Simulation summary

RuAl(110) (clean surface), Cl atom (bonded to Zr, and to Ru of the surface; one of 4 alike) of intact adsorbed ZrCl4, coverage 1.00 × 10¹⁴ cm⁻² by RPBE ΔSCF on r²SCAN+rVV10 geometries (remark: its lab check passed, but had no case like this) -> E_B(Cl 2p3/2) (E_F = 0, calibrated to one experimental line) 198.55 eV
bare amorphous InGaZnO4, Cl atom (bonded to Si, and to Zn of the surface) of intact adsorbed SiH2Cl2, coverage 0.86 per nm² by r²SCAN ΔSCF on r²SCAN+rVV10 geometries (remark: its lab check passed, but had no case like this; one small patch, and a learned potential made the glass; at best metastable, as a reacted form is lower) -> E_B(Cl 2p3/2) (adsorbate-free surface E_vac = 0, calibrated to one experimental line) 206.84 eV
hydroxylated monoclinic HfO2(-111), with 2.3 terminal OH and 2.3 bridging OH per nm², Cl atom (in Cl2Hf; bonded to Hf) of the adsorbed product of the step O-H* + O-HfCl3* → (O)2HfCl2* + HCl (earlier: HfCl4 binds at O-H and loses Cl as HCl), coverage 0.76 per nm² by r²SCAN ΔSCF on r²SCAN+rVV10 geometries (remark: its lab check passed, but had no case like this; the product may have lower forms) -> E_B(Cl 2p3/2) (adsorbate-free surface E_vac = 0, calibrated to one experimental line) 204.25 eV
Mo(110) surface with a 1/2 ML (2×1) oxygen overlayer in threefold sites, Cl atom (in Cl2HSi; bonded to Si; one of 2 alike) of reacted SiHCl3 (split into Cl2HSi (on O) and Cl (on Mo)), coverage 0.89 × 10¹⁴ cm⁻² by PBEsol ΔSCF on r²SCAN+rVV10 geometries (remark: its lab check passed, but had no case like this; other products may be lower) -> E_B(Cl 2p3/2) (E_F = 0, calibrated to one experimental line) 200.17 eV
NiSi(010) (clean surface, Pnma indexing, b = shortest axis), Cl atom (bonded to Zr, and to 2 Ni of the surface) of intact adsorbed ZrCl4, coverage 0.89 × 10¹⁴ cm⁻² by r²SCAN ΔSCF on r²SCAN+rVV10 geometries (remark: its lab check passed, but had no case like this; the thin slab distorts; the surface is metastable, as it has a lower form; a bond of the surface opens) -> E_B(Cl 2p3/2) (E_F = 0, calibrated to one experimental line) 199.20 eV
amorphous Al2O3 with 7.2 OH per nm², Cl atom (bonded to Al of the surface) of reacted HCl (split into Cl (on Al) and H (on O)), coverage 0.90 per nm² by HSE06 ΔSCF on r²SCAN+rVV10 geometries (remark: its lab check passed, but had no case like this; one small patch, and a learned potential made the glass; the surface is metastable, as it has a lower form; other products may be lower) -> E_B(Cl 2p3/2) (adsorbate-free surface E_vac = 0, calibrated to one experimental line) 204.10 eV
uncovered (111) face of rhodium, Cl atom (in Cl4Nb; bonded to Nb) of reacted NbCl5 (split into Cl4Nb (on Rh) and Cl (on Rh)), coverage 1.01 × 10¹⁴ cm⁻² by RPBE ΔSCF on r²SCAN+rVV10 geometries (remark: its lab check passed, but had no case like this; other products may be lower) -> E_B(Cl 2p3/2) (E_F = 0, calibrated to one experimental line) 198.05 eV
hydroxyl-covered wurtzite-type ZnO(0001) bearing 5.6 bridge-bonded OH groups per square nanometer, Cl atom (in BCl; bonded to B) of reacted BCl3 (split into BCl (on O) and 2 × Cl (on Zn)), coverage 0.92 × 10¹⁴ cm⁻² by HSE06 ΔSCF on r²SCAN+rVV10 geometries (remark: its lab check passed, but had no case like this; the slab has an unscreened polarization field; the slab's own field lowers the top's lines by roughly 0.2 eV against the substrate's; other products may be lower) -> E_B(Cl 2p3/2) (adsorbate-free surface E_vac = 0, calibrated to one experimental line) 203.03 eV
uncovered (111) face of iridium, Cl atom (bonded to 3 Ir of the surface) of the adsorbed product of the step HfCl4 → HfCl3* + Cl*, coverage 0.98 × 10¹⁴ cm⁻² by r²SCAN ΔSCF on r²SCAN+rVV10 geometries (remark: its lab check passed, but had no case like this; the product may have lower forms) -> E_B(Cl 2p3/2) (E_F = 0, calibrated to one experimental line) 198.74 eV
OH/H-terminated AlN(10-10) (one OH on each top-layer Al, one H on each top-layer N), Cl atom (no bond to the surface; accepting an H bond from N, accepting 2 H bonds from O) of reacted SiCl4 (split into Cl3Si (on O) and Cl (with no bond to the surface)), coverage 1.08 × 10¹⁴ cm⁻² by PBEsol ΔSCF on r²SCAN+rVV10 geometries (remark: its lab check passed, but had no case like this; the surface is metastable, as it has a lower form; other products may be lower) -> E_B(Cl 2p3/2) (adsorbate-free surface E_vac = 0, calibrated to one experimental line) 202.33 eV
clean Si-Co-Si trilayer-terminated CoSi2(111), Cl atom (bonded to Hf, and to Si of the surface; one of 2 alike) of intact adsorbed HfCl4, coverage 0.91 × 10¹⁴ cm⁻² by RPBE ΔSCF on r²SCAN+rVV10 geometries (remark: its lab check passed, but had no case like this; at best metastable, as a reacted form is lower) -> E_B(Cl 2p3/2) (E_F = 0, calibrated to one experimental line) 198.81 eV
NiAl(110) (clean surface), Cl atom (bonded to Al of the surface; one of 4 alike) of intact adsorbed SnCl4, coverage 1.08 × 10¹⁴ cm⁻² by PBEsol ΔSCF on r²SCAN+rVV10 geometries (remark: its lab check passed, but had no case like this; partly dissociated, with a bond stretched by over 18%; at best metastable, as a reacted form is lower) -> E_B(Cl 2p3/2) (E_F = 0, calibrated to one experimental line) 198.16 eV